Compound; Symmetry; Method; Volume [Å³ per atom]
AsAl2CNO; R-3m; DFT (r2SCAN); 11.4
Zr3Ta5N6; C2/m; PET-OMat-S (machine-learned potential); 12.7